First-principles data

At the ωB97M-V/SMD//B3LYP-D4 level, the wet-etch step in which HCl in water breaks the Ge-O bond of the GeO cluster model Ge(OH)-OGeOH (3 further explicit waters, etchant at 1 mol/L, its parts already together, associative path) (remark: this method missed its lab check; no saddle was found, so a constrained structure stands in for it) shows an electronic energy of the first transition state relative to the separated reactants (Ge-O forms) of -46.0 kJ/mol.